Computed values

Task: estimate the r²SCAN with semicore states result for a Zn atom (bonded to 4 O at 1.94 to 2.04 Å) (the highest in coupling of 3 such) in amorphous InGaZnO4 of low density (5.53 g/cm³) (defect-free, quenched sample 1) (remark: such values missed their lab check; a learned potential made the glass).
Answer: C_Q(⁶⁷Zn) 23.1 MHz